HfSnO4 [P21/c], +2% uniaxial strain along [001]; DFT (PBEsol); volume: 12.4 Å³ per atom
Ga4As3Sb [R3m]; PET-OMAD-S (machine-learned potential); volume: 24.1 Å³ per atom